First-principles data

formula; space group; case; functional; remark; result
HfTiCu2Ge4; #99; neutral Hf-site vacancy (V_Hf), supercell of 32 atoms; optPBE-vdW; -; DOS within ~0.4 eV of E_F 0.432 states/eV per atom
CaRhAl5; #123; Ga-for-Al substitution (Ga_Al) (12-fold site), 1 out of 20; DFT-HSE06; doubtful; DOS within ~0.4 eV of E_F 0.296 states/eV per atom
Ti2WAl; #123; Ga-for-Al substitution (Ga_Al), 1 out of 8; optB86b-vdW; -; DOS within ~0.4 eV of E_F 0.678 states/eV per atom
YGa2Sb; #123; neutral interstitial H atom (H_i), supercell of 32 atoms; DFT (LDA); -; DOS within ~0.4 eV of E_F 0.368 states/eV per atom
UPd5Al2; #69; -; DFT (LDA); -; "DOS within ~0.4 eV of E_F 1.146 states/eV per atom; spin polarization near E_F 76.43 %; highest spin magnetic moment among all atomic sites 1.831 μ_B"
Li4CaSc3; Cmmm; -; DFT-r2SCAN; -; "DOS within ~0.4 eV of E_F 1.171 states/eV per atom; Voigt–Reuss–Hill shear modulus 16.24 GPa; Young's modulus (Voigt–Reuss–Hill average) 41.23 GPa; highest Gamma-point phonon wavenumber of the calculated cell 348.7 1/cm; VRH Poisson's ratio 0.269; polycrystalline P-wave velocity 5.356 km/s"
Ca2Rh4NiB4; Fmmm; -; r2SCAN+rVV10; doubtful: the average over energy may be far from the value at the Fermi level itself, and can even change the other way; DOS within ~0.4 eV of E_F 0.172 states/eV per atom
Pd15AgSn4; #123; Bi-for-Sn substitution (Bi_Sn) (site 2 of 2), 1 out of 8; DFT-r2SCAN; -; DOS within ~0.4 eV of E_F 0.562 states/eV per atom
Zr2TaMoC4; #1; neutral interstitial H atom (H_i), supercell of 32 atoms; DFT-r2SCAN; -; DOS within ~0.4 eV of E_F 0.291 states/eV per atom
CrPd9Ag2; P4/mmm; -; HISS; not the ground state; "DOS within ~0.4 eV of E_F 0.504 states/eV per atom; spin polarization near E_F -12.37 %; highest spin magnetic moment among all atomic sites 3.654 μ_B"
Ca2Cu4SiGe; #164; -; DFT-PBEsol; -; DOS within ~0.4 eV of E_F 0.381 states/eV per atom
La10In3Sb3; #189; neutral In-site vacancy (V_In), supercell of 32 atoms; DFT-r2SCAN; -; DOS within ~0.4 eV of E_F 1.054 states/eV per atom
Ni2AgCuAl6; #156; -; DFT-PBEsol; -; DOS within ~0.4 eV of E_F 0.212 states/eV per atom
Ga5NP2As2; Imm2; neutral Ga vacancy (next to 1 As and 3 P), 30-atom cell; DFT-PBEsol; -; DOS within ~0.4 eV of E_F 0.177 states/eV per atom
iron disilicide; #123; -; DFT-r2SCAN; -; DOS within ~0.4 eV of E_F 0.384 states/eV per atom
LaHf2Ir2; #139; Pt-for-Ir substitution (Pt_Ir), doped with 25% platinum; DFT-PBEsol; -; DOS within ~0.4 eV of E_F 0.745 states/eV per atom